DFT results

formula; space group; theory; result
RbGaCl3; C2/m, no. 12; DFT-r2SCAN; mean distance from Cl to its nearest neighbour 2.240 Å
Cs2TeI3Cl3; Fmm2, no. 42; DFT-r2SCAN; mean distance from Cl to its nearest neighbour 2.563 Å
BaHCl2; P2/m, no. 10; DFT-r2SCAN; mean distance from Cl to its nearest neighbour 2.941 Å
Cs2PuBr5Cl; Cm, no. 8; DFT-PBEsol; "mean distance from Cl to its nearest neighbour 2.557 Å; mean distance from Br to its nearest neighbour 2.729 Å"
Cs2PbBrCl2I; Imm2, no. 44; DFT-r2SCAN; mean distance from Cl to its nearest neighbour 2.816 Å
RbTaSCl4; C2, no. 5; DFT-PBEsol; mean distance from Cl to its nearest neighbour 2.362 Å
CaTlInCl4; Cm, no. 8; DFT-r2SCAN; mean distance from Cl to its nearest neighbour 2.729 Å